| Crystal | Case | Functional | Remark | Result |
|---|---|---|---|---|
| bare W(110) slab | reaction Hf(NMe2)4 → C8H23HfN4* + H* (by C-H scission; Hf(NMe2)4 = tetrakis(dimethylamido)hafnium) at a full inhibitor layer of imidazole (bound by imidazole → C3H3N2* + ½ H2; 6.1 per nm²), less one molecule per cell,, 1.48 nm² cell | r²SCAN+rVV10 | not checked against measurements; the inhibitors move aside, over an unknown barrier | E$_{TS}$ − E(separated reactants) 0.56 eV; activation energy from the adsorbed state 1.77 eV; shift of the transition-state energy by the inhibitor, inhibited less uninhibited surface, each at its best site 4.18 eV |
| TiN (100), bare | RuO4 adsorbed on a full inhibitor layer of acetic acid (bound by AcOH → C2H3O2* + ½ H2; 5.6 per nm²), less one molecule per cell,, 1.78 nm² cell | transition-state theory on optB88-vdW//r²SCAN+rVV10 | not checked against measurements; its electronic state is in doubt; with estimated vibrations | Arrhenius E$_{a}$ for molecular desorption at 250 °C 4.67 eV; log10 of the rate constant for non-dissociative desorption in s⁻¹ at 150 °C -37.9; log10 of the rate constant for non-dissociative desorption in s⁻¹ at 250 °C -27.2; log10 of the rate constant for non-dissociative desorption in s⁻¹ at 350 °C -20.0 |
| amorphous SiO$_{2}$ surface bearing 4.1 OH groups per nm² | reaction O-H* + Ni(dmap)2 → O-Ni(dmap)* + Hdmap (Ni(dmap)2 = bis(1-dimethylamino-2-propoxo)nickel) at a full inhibitor layer of (dimethylamino)trimethylsilane (bound by SiMe3(NMe2) + H* → SiC3H9* + C2H7N; 2.8 per nm²), 1.45 nm² cell, gas at 10 Pa | transition-state theory on rev-vdW-DF2//r²SCAN+rVV10 | not checked against measurements; crowded by its periodic images; from a constrained structure, not a true saddle; its electronic state is in doubt; one patch of a glass that a learned potential made; the final products' energy is unknown; the slab has a lower form; with estimated vibrations | log10 of the net rate per site in s⁻¹ at 150 °C, ignoring competing reactions -41.4; log10 of the net rate per site in s⁻¹ at 250 °C, ignoring competing reactions -34.4; log10 of the net rate per site in s⁻¹ at 350 °C, ignoring competing reactions -29.6 |
| amorphous TiO2 with 4.1 OH per nm² | reaction O-[C3H9Si]* + TiCl4 → O-TiCl3* + [C3H9Si]Cl at a full inhibitor layer of (dimethylamino)trimethylsilane (bound by SiMe3(NMe2) + H* → SiC3H9* + C2H7N; 3.4 per nm²), 1.46 nm² cell, gas at 10 Pa | transition-state theory on HSE06-D3(BJ)//r²SCAN+rVV10 | not checked against measurements; one patch of a glass that a learned potential made; with estimated vibrations | log10 of the net rate per site in s⁻¹ at 150 °C, ignoring competing reactions -4.2; log10 of the net rate per site in s⁻¹ at 250 °C, ignoring competing reactions -2.9; log10 of the net rate per site in s⁻¹ at 350 °C, ignoring competing reactions -2.6 |
| bare Cu(111) | reaction C4H7O2* → C3H7* + CO2 at a full inhibitor layer of butanoic acid (bound by nPrCOOH → C4H7O2* + ½ H2; 6.1 per nm²), 1.48 nm² cell | r²SCAN+rVV10 | - | transition-state distance of the cleaved C-C bond 2.22 Å; shorter of the two scissile oxygen–copper bond distances at the transition state 2.60 Å; longer of the two scissile O–Cu bond lengths in the TS geometry 2.72 Å; lower bound for the imaginary normal-mode frequency of the first-order saddle point 260 cm⁻¹ |
| bare Co(0001) slab | reaction CoCp(CO)2 → Co(CO)2* + C5H5* (CoCp(CO)2 = dicarbonyl(cyclopentadienyl)cobalt), 0.84 nm² cell | r²SCAN+rVV10 | not checked against measurements; a structure isn't fully relaxed; other bonds change too | ΔE$_{rxn}$ (separated reactants → adsorbed products) -2.86 eV |
| bare Ir(111) slab | reaction MoCl5 → MoCl4* + Cl* at a full inhibitor layer of (dimethylamino)trimethylsilane (bound by SiMe3(NMe2) → SiC5H14N* + ½ H2; 1.9 per nm²), 1.59 nm² cell | rev-vdW-DF2//r²SCAN+rVV10 | not checked against measurements; the inhibitors move aside, over an unknown barrier | ΔE$_{rxn}$ (separated reactants → adsorbed products) -2.13 eV |
| bare Ru(0001) | reaction [C3H4F3S]* + Ru(tmm)(CO)3 → [C3H4F3S]Ru(tmm)(CO)2* + CO (Ru(tmm)(CO)3 = tricarbonyl(trimethylenemethane)ruthenium) at a full inhibitor layer of CF3C2H4SH (bound by CF3C2H4SH → C3H4SF3* + ½ H2; 5.7 per nm²), less one molecule per cell,, 1.57 nm² cell | optB88-vdW//r²SCAN+rVV10 | not checked against measurements; other bonds change too; the reference layer relaxed to a lower form | ΔE$_{rxn}$ (separated reactants → adsorbed products) -0.18 eV |
| TiC (100), bare | tetrakis(ethylmethylamido)hafnium adsorbed, 1.21 nm² cell | r²SCAN+rVV10 | crowded by its periodic images | adsorption-induced dipole moment per cell, positive if its positive end points away from the surface 0.59 e Å; work function change ΔΦ on adsorption -0.86 eV; zero-point energy (ZPE) contribution to the adsorption energy 0.13 eV; harmonic adsorption entropy at 250 °C and 1 bar -320 J/(mol K) |
| amorphous HfO$_{2}$ surface bearing 6.7 OH groups per nm² | reaction O-[C3H9Si]* + LaCp3 → O-La(C5H5)2* + [C3H9Si]C5H5 (LaCp3 = tris(cyclopentadienyl)lanthanum) at a full inhibitor layer of (dimethylamino)trimethylsilane (bound by SiMe3(NMe2) + H* → SiC3H9* + C2H7N; 2.5 per nm²), less one molecule per cell,, 1.19 nm² cell | HSE06-D3(BJ)//r²SCAN+rVV10 | not checked against measurements; one patch of a glass that a learned potential made | ΔE$_{rxn}$ (separated reactants → adsorbed products) -0.54 eV; reaction energy including product desorption, relative to the separated reactants 0.01 eV |
| bare Mo(110) slab | reaction MoO2Cl2 → MoO2Cl* + Cl* at a full inhibitor layer of hexanethiol (bound by HexSH → C6H13S* + ½ H2; 5.9 per nm²), less one molecule per cell,, 1.54 nm² cell, gas at 10 Pa | transition-state theory on optB88-vdW//r²SCAN+rVV10 | not checked against measurements; from a constrained structure, not a true saddle; the adsorbed precursor is ionized, so this holds only at about one per cell; the inhibitors move aside, over an unknown barrier; the rate leaves out the wait in a deeper state, so may be far too fast; the reference layer relaxed to a lower form; the top may be a constrained point on the way into the layer; with estimated vibrations | decadic logarithm of the rate coefficient in s⁻¹ for reaction out of the adsorbed state at 400 °C 7.0 |
| amorphous Al$_{2}$O$_{3}$ surface bearing 7.2 OH groups per nm² | reaction [C6H5N]H* + MoO2(acac)2 → [C6H5N]MoO2(acac)* + Hacac (MoO2(acac)2 = bis(acetylacetonato)dioxomolybdenum) at a full inhibitor layer of aniline (bound by aniline + OH* → C6H6N* + H2O; 4.5 per nm²), 1.11 nm² cell, gas at 10 Pa | transition-state theory on HSE06-D3(BJ)//r²SCAN+rVV10 | not checked against measurements; crowded by its periodic images; from a constrained structure, not a true saddle; one patch of a glass that a learned potential made; the final products' energy is unknown; the slab has a lower form; with estimated vibrations | log10 of the net rate per site in s⁻¹ at 150 °C, ignoring competing reactions -51.1; log10 of the net rate per site in s⁻¹ at 250 °C, ignoring competing reactions -42.2; log10 of the net rate per site in s⁻¹ at 350 °C, ignoring competing reactions -36.1 |